Calculated properties

With DFT (r2SCAN), we obtain for SrCaB5O9Cl·H2O (P1) a bulk modulus of 85 GPa.
Calculations on C15H13KN2OS2 (P-1, no. 2) with r2SCAN+rVV10 yield a bulk modulus of 12 GPa.
With r2SCAN+rVV10, we obtain for In4SnTe7 (Pmn21, no. 31) a bulk modulus of 18 GPa.
Calculations on La2Ti3O9 (P21, no. 4) with DFT (r2SCAN) yield a bulk modulus of 84 GPa.
With DFT (r2SCAN), we obtain for VPt2Zn (P4/mmm) a bulk modulus of 205 GPa.
With DFT (r2SCAN), we obtain for ScHfGa3 (Cmcm, no. 63) a bulk modulus of 105 GPa.
With DFT (r2SCAN), we obtain for Sr2La2In3 (R-3m, no. 166) a bulk modulus of 32 GPa.
With DFT (r2SCAN), we obtain for LaRu2GeSi (I4mm, no. 107) a bulk modulus of 125 GPa.
With DFT (r2SCAN), we obtain for Mn2Ge (P-62m) a bulk modulus of 123 GPa.
With DFT (r2SCAN), we obtain for π-Cr3Ni2N a bulk modulus of 155 GPa.
With DFT (r2SCAN), we obtain for Sr2CuF6 (Cmce, no. 64) a bulk modulus of 73 GPa.
Calculations on SrScZn2 (P4/mmm) with DFT (r2SCAN) yield a bulk modulus of 48 GPa.
Calculations on La2SF4 (R-3m, no. 166) with DFT (r2SCAN) yield a bulk modulus of 104 GPa.
Calculations on VAu3 (P4/nmm, no. 129) with DFT (r2SCAN) yield a bulk modulus of 133 GPa.
Calculations on Te2SO7 (Pmn21, no. 31) with r2SCAN+rVV10 yield a bulk modulus of 45 GPa.
Calculations on Y12Co6Pb (Im-3, no. 204) with DFT (r2SCAN) yield a bulk modulus of 55 GPa.
With DFT (r2SCAN), we obtain for BaIrZn3 (Pm-3m) a bulk modulus of 76 GPa.
With DFT (r2SCAN), we obtain for V2CrCo (P4/mmm, no. 123) a bulk modulus of 173 GPa.
With DFT (r2SCAN), we obtain for InAs3O9 (Cc, no. 9) a bulk modulus of 42 GPa.
Calculations on Mn2TiS4 (C2/m) with DFT (r2SCAN) yield a bulk modulus of 70 GPa.
Calculations on SrSnTeSe (Pmm2, no. 25) with r2SCAN+rVV10 yield a bulk modulus of 36 GPa.
With r2SCAN+rVV10, we obtain for chalcopyrite cadmium germanium diarsenide a bulk modulus of 64 GPa. Measurements on CdGeAs2 (I-42d) find a bulk modulus of 69.7 GPa.
With DFT (r2SCAN), we obtain for Sc5Pt6Sn (Immm, no. 71) a bulk modulus of 146 GPa.
With DFT (r2SCAN), we obtain for Ca2Pt7GaSi3 (I-4m2) a bulk modulus of 155 GPa.